First-principles data

Al4NiCo2(11-20) [R3m, #160], 4.1 Å thick layer by HSE06 -> magnetic moment 0.50 μB/atom
Co2PtNi2, (10-11) film, about 9 Å thick (on the ordered crystal's own axes), with Pd for the outermost Co by GGA-PBEsol -> magnetic moment 0.90 μB/atom
MnAgBr3(0 1 0) [C2/m, #12], 12.2 Å thick layer by HSE06 -> magnetic moment 1.00 μB/atom
Mn2NbHf(1 1 0) [P4/mmm, #123], 6.5 Å thick layer by MVS -> magnetic moment 0.89 μB/atom